Computed values

| Compound | Space group | Theory | Result |
|---|---|---|---|
| LiPdAlF6 | P-31c | r2SCAN meta-GGA | mean Bader basin volume (Li) 2.8 Å³; mean Bader basin volume (Pd) 14.7 Å³; mean Bader basin volume (Al) 3.0 Å³; mean Bader basin volume (F) 12.9 Å³ |
| AgSc<sub>3</sub>O | Cmcm | r2SCAN meta-GGA | mean Bader basin volume (Sc) 13.0 Å³; mean Bader basin volume (Ag) 32.9 Å³; mean Bader basin volume (O) 12.8 Å³ |
| AgSc<sub>2</sub>La | P4/mmm | r2SCAN meta-GGA | mean Bader basin volume (La) 35.1 Å³; mean Bader basin volume (Sc) 17.3 Å³; mean Bader basin volume (Ag) 31.5 Å³ |
| Cu<sub>2</sub>PdLa | Cmcm | r2SCAN meta-GGA | mean Bader basin volume (La) 20.8 Å³; mean Bader basin volume (Pd) 20.9 Å³; mean Bader basin volume (Cu) 16.1 Å³ |
| HfZr2O | Pnna | r2SCAN meta-GGA | mean Bader basin volume (Hf) 21.9 Å³; mean Bader basin volume (Zr) 19.4 Å³; mean Bader basin volume (O) 10.4 Å³ |
| EuNa<sub>4</sub>Ge<sub>2</sub>S<sub>6</sub> | C2 | r2SCAN meta-GGA | mean Bader basin volume (Na) 9.6 Å³; mean Bader basin volume (Eu) 20.9 Å³; mean Bader basin volume (Ge) 14.5 Å³; mean Bader basin volume (S) 34.6 Å³ |
| ZnCaRbF<sub>6</sub> | Imma | r2SCAN meta-GGA | mean Bader basin volume (Rb) 25.6 Å³; mean Bader basin volume (Ca) 11.9 Å³; mean Bader basin volume (Zn) 7.4 Å³; mean Bader basin volume (F) 15.2 Å³ |
| MnAcBaS<sub>4</sub> | Cmcm | r2SCAN meta-GGA | mean Bader basin volume (Ba) 25.4 Å³; mean Bader basin volume (Mn) 9.6 Å³; mean Bader basin volume (Ac) 25.2 Å³; mean Bader basin volume (S) 27.7 Å³ |
| NbSc<sub>2</sub>Si<sub>2</sub> | P4/mbm | r2SCAN meta-GGA | mean Bader basin volume (Sc) 11.2 Å³; mean Bader basin volume (Nb) 22.1 Å³; mean Bader basin volume (Si) 23.1 Å³ |
| Zn<sub>3</sub>CuPd<sub>2</sub>Hf<sub>3</sub> | P-62m | r2SCAN meta-GGA | mean Bader basin volume (Hf) 14.2 Å³; mean Bader basin volume (Pd) 21.7 Å³; mean Bader basin volume (Cu) 15.6 Å³; mean Bader basin volume (Zn) 15.6 Å³ |
| Yb2Fe17 | P63/mmc | r2SCAN meta-GGA | mean Bader basin volume (Yb) 15.0 Å³; mean Bader basin volume (Fe) 13.6 Å³ |
| ordered K<sub>2.5</sub>Na<sub>0.5</sub>OCl | Amm2 | r2SCAN+rVV10 | mean Bader basin volume (K) 21.7 Å³; mean Bader basin volume (Na) 11.3 Å³; mean Bader basin volume (O) 22.1 Å³; mean Bader basin volume (Cl) 40.2 Å³ |
| Y3Cu2Al7 | R-3m | r2SCAN meta-GGA | mean Bader basin volume (Y) 16.8 Å³; mean Bader basin volume (Cu) 22.1 Å³; mean Bader basin volume (Al) 17.8 Å³ |
| AlMoTiHf | F-43m | r2SCAN meta-GGA | mean Bader basin volume (Hf) 15.7 Å³; mean Bader basin volume (Ti) 11.3 Å³; mean Bader basin volume (Mo) 24.0 Å³; mean Bader basin volume (Al) 18.0 Å³ |
| alpha-Sn | Fd-3m | r2SCAN meta-GGA | mean Bader basin volume (Sn) 35.4 Å³ |
| HfPtGa | P-62c | r2SCAN meta-GGA | mean Bader basin volume (Hf) 13.3 Å³; mean Bader basin volume (Pt) 23.6 Å³; mean Bader basin volume (Ga) 14.7 Å³ |
| Al<sub>3</sub>FeLa | Pm-3m | r2SCAN meta-GGA | mean Bader basin volume (La) 23.8 Å³; mean Bader basin volume (Fe) 32.7 Å³; mean Bader basin volume (Al) 13.3 Å³ |
| Ta<sub>2</sub>Mg<sub>3</sub>O<sub>8</sub> | C2/c | r2SCAN meta-GGA | mean Bader basin volume (Mg) 5.2 Å³; mean Bader basin volume (Ta) 9.1 Å³; mean Bader basin volume (O) 15.8 Å³ |
| Co2Ni8Ge | C2/m | r2SCAN meta-GGA | mean Bader basin volume (Co) 10.4 Å³; mean Bader basin volume (Ni) 10.7 Å³; mean Bader basin volume (Ge) 12.4 Å³ |
| InSb<sub>3</sub>P<sub>6</sub>O<sub>24</sub> | Pc | r2SCAN meta-GGA | mean Bader basin volume (In) 11.2 Å³; mean Bader basin volume (Sb) 8.4 Å³; mean Bader basin volume (P) 2.7 Å³; mean Bader basin volume (O) 15.8 Å³ |
| TlAgSbBr6 | P-31c | r2SCAN+rVV10 | mean Bader basin volume (Tl) 27.3 Å³; mean Bader basin volume (Ag) 19.2 Å³; mean Bader basin volume (Sb) 19.7 Å³; mean Bader basin volume (Br) 36.9 Å³ |
| SrTl<sub>4</sub>Cl<sub>6</sub> | R-3c | r2SCAN+rVV10 | mean Bader basin volume (Tl) 32.0 Å³; mean Bader basin volume (Sr) 17.5 Å³; mean Bader basin volume (Cl) 31.8 Å³ |
| In<sub>4</sub>Ag<sub>4</sub>Sr | I4/m | r2SCAN meta-GGA | mean Bader basin volume (Sr) 19.7 Å³; mean Bader basin volume (Ag) 24.2 Å³; mean Bader basin volume (In) 24.8 Å³ |
| CoRuZnSn | F-43m | r2SCAN meta-GGA | mean Bader basin volume (Co) 12.6 Å³; mean Bader basin volume (Ru) 17.6 Å³; mean Bader basin volume (Zn) 11.4 Å³; mean Bader basin volume (Sn) 15.7 Å³ |
| HfTi3C2S2 | P3m1 | r2SCAN meta-GGA | mean Bader basin volume (Hf) 11.8 Å³; mean Bader basin volume (Ti) 8.8 Å³; mean Bader basin volume (C) 13.8 Å³; mean Bader basin volume (S) 19.5 Å³ |
| ordered Mg<sub>1.5</sub>Zn<sub>3.5</sub>Ag | R-3m | r2SCAN meta-GGA | mean Bader basin volume (Mg) 7.0 Å³; mean Bader basin volume (Ag) 22.1 Å³; mean Bader basin volume (Zn) 18.9 Å³ |
| RhLa<sub>5</sub>Se<sub>4</sub> | I4/mmm | r2SCAN+rVV10 | mean Bader basin volume (La) 23.3 Å³; mean Bader basin volume (Rh) 32.0 Å³; mean Bader basin volume (Se) 32.5 Å³ |
| InAg<sub>4</sub>La | F-43m | r2SCAN meta-GGA | mean Bader basin volume (La) 22.1 Å³; mean Bader basin volume (Ag) 19.8 Å³; mean Bader basin volume (In) 25.6 Å³ |
| Re<sub>4</sub>KO<sub>8</sub>F<sub>13</sub> | C2 | r2SCAN+rVV10 | mean Bader basin volume (K) 18.1 Å³; mean Bader basin volume (Re) 9.0 Å³; mean Bader basin volume (O) 15.4 Å³; mean Bader basin volume (F) 13.5 Å³ |
| SrHfSiO5 | C2/c | r2SCAN meta-GGA | mean Bader basin volume (Sr) 16.9 Å³; mean Bader basin volume (Hf) 9.9 Å³; mean Bader basin volume (Si) 2.9 Å³; mean Bader basin volume (O) 15.5 Å³ |
| AlGa<sub>2</sub>ScS<sub>6</sub> | C2/c | r2SCAN meta-GGA | mean Bader basin volume (Sc) 10.1 Å³; mean Bader basin volume (Ga) 12.4 Å³; mean Bader basin volume (Al) 4.8 Å³; mean Bader basin volume (S) 26.8 Å³ |
| TlCuPu2S4 | Cmcm | r2SCAN meta-GGA | mean Bader basin volume (Tl) 29.7 Å³; mean Bader basin volume (Cu) 13.3 Å³; mean Bader basin volume (Pu) 20.5 Å³; mean Bader basin volume (S) 27.3 Å³ |